First-principles data

CaAg6Sn2 (space group P4/mmm) | DFT-PBEsol | lowest optical-branch frequency at the BZ center (negative for an imaginary mode): 18.87 cm^-1
Ba2SrS3 (space group P-3m1, no. 164) | PET-OMAD-S (machine-learned potential) | lowest optical-branch frequency at the BZ center (negative for an imaginary mode): 65.17 cm^-1
TiReAs2 (space group Pmc21, no. 26) | PET-OMat-S (machine-learned potential) | lowest optical-branch frequency at the BZ center (negative for an imaginary mode): 109.7 cm^-1
RuPt2AgAl4 (space group Pmmm, no. 47) | MACE-MPA-0 (machine-learned potential) | lowest optical-branch frequency at the BZ center (negative for an imaginary mode): 30.11 cm^-1
MgTiN2 (space group I-42d, no. 122) | DFT-r2SCAN | lowest optical-branch frequency at the BZ center (negative for an imaginary mode): 274.3 cm^-1
HfFe5 (space group F-43m, no. 216) | DFT-PBEsol | lowest optical-branch frequency at the BZ center (negative for an imaginary mode): 166.5 cm^-1
V3Pd (space group Pm-3m, no. 221) | PET-OMat-S (machine-learned potential) | lowest optical-branch frequency at the BZ center (negative for an imaginary mode): 138.6 cm^-1
Hg3Sn2Se5 (space group I4/mmm, no. 139) | PET-OMat-S (machine-learned potential) | lowest optical-branch frequency at the BZ center (negative for an imaginary mode): 19.40 cm^-1
Hf5Mo2 (space group I4/mmm, no. 139) | SevenNet-l3i5 (machine-learned potential) | lowest optical-branch frequency at the BZ center (negative for an imaginary mode): 38.68 cm^-1
Sc3CoGa3Ge2 (space group P-62m, no. 189) | DFT-PBEsol | lowest optical-branch frequency at the BZ center (negative for an imaginary mode): 128.6 cm^-1
CoPt5 (space group P4/mmm, no. 123) | EAM (force field) | lowest optical-branch frequency at the BZ center (negative for an imaginary mode): 55.92 cm^-1
Li3AgAl4O8 (space group R-3m, no. 166) | DFT-PBEsol | lowest optical-branch frequency at the BZ center (negative for an imaginary mode): -106.3 cm^-1 | mean high-frequency relative permittivity: 3.552 | isotropically averaged refractive index n(λ → ∞): 1.885 | optical anisotropy Δn (n_e − n_o): 0.006
Rb2PbSb2 (space group Ibam) | SevenNet-0+D3(BJ) (machine-learned potential) | lowest optical-branch frequency at the BZ center (negative for an imaginary mode): 31.45 cm^-1
NaCaLuF6 (space group P3, no. 143) | DFT-PBEsol | lowest optical-branch frequency at the BZ center (negative for an imaginary mode): 73.10 cm^-1
CS14 (space group R-3m, no. 166), under 6 GPa | DFT (LDA) | lowest optical-branch frequency at the BZ center (negative for an imaginary mode): 51.66 cm^-1
Au2MgSiS3Se (space group Cm) | PET-OMat-S (machine-learned potential) | lowest optical-branch frequency at the BZ center (negative for an imaginary mode): 34.84 cm^-1
TiZnCd2 (space group P4/mmm, no. 123) | DFT-PBEsol | lowest optical-branch frequency at the BZ center (negative for an imaginary mode): 88.04 cm^-1
Cd5ZnS2Te4 (space group P3m1, no. 156) | PET-MAD-S 1.6 (machine-learned potential) | lowest optical-branch frequency at the BZ center (negative for an imaginary mode): 18.45 cm^-1
Cr3Fe7Ni2Pd2 (space group P4mm, no. 99) | SevenNet-0 (machine-learned potential) | lowest optical-branch frequency at the BZ center (negative for an imaginary mode): 41.07 cm^-1
Y2Mn3NiSi4 (space group P-4m2, no. 115) | DFT-PBEsol | lowest optical-branch frequency at the BZ center (negative for an imaginary mode): 127.9 cm^-1
YLuSb (space group P4/nmm, no. 129) | DFT-PBEsol | lowest optical-branch frequency at the BZ center (negative for an imaginary mode): 78.04 cm^-1
TiV2NbO8 (space group C222) | SevenNet-l3i5 (machine-learned potential) | lowest optical-branch frequency at the BZ center (negative for an imaginary mode): -678.9 cm^-1
SrNiPdGeSi (space group Pma2, no. 28) | MACE-MPA-0 (machine-learned potential) | lowest optical-branch frequency at the BZ center (negative for an imaginary mode): 52.05 cm^-1
Zr4Mn2Ir4NiPtAl4 (space group I-42m) | MACE-MPA-0 (machine-learned potential) | lowest optical-branch frequency at the BZ center (negative for an imaginary mode): 57.13 cm^-1